formula; case; theory; remark; result
bare (001) face of beta-Mo2N; "surface Mo atom (bonded to 3 N; 0.3 Å below the surface's top heavy atom; one of 8 alike)"; r²SCAN ΔSCF on r²SCAN+rVV10 geometries; its lab check passed, but had no case like this; "EB(Mo 3d5/2) − EB(substrate Mo 3d5/2) -0.07 eV; initial-state contribution to the Mo 3d5/2 core-level shift relative to the substrate peak -0.06 eV; final-state contribution to the Mo 3d5/2 core-level shift relative to the substrate peak -0.01 eV"
amorphous SiO2 with 4.1 OH per nm²; "reaction O-H* + O-GaMe2* → (O)2GaMe* + CH4 (later ligand exchange; following O-H* + GaMe3 → O-GaMe2* + CH4; the grafted Ga is bonded to one O and one OH of the surface), 1.45 nm² cell"; transition-state theory on rev-vdW-DF2//r²SCAN+rVV10; "r2SCAN+rVV10 missed its lab check on barriers; one patch of a glass that a learned potential made"; "base-10 logarithm of the barrier-crossing rate constant in s⁻¹ at 100 °C -2.4; base-10 logarithm of the barrier-crossing rate constant in s⁻¹ at 200 °C 0.8; base-10 logarithm of the barrier-crossing rate constant in s⁻¹ at 300 °C 2.9; base-10 logarithm of the barrier-crossing rate constant in s⁻¹ at 400 °C 4.4"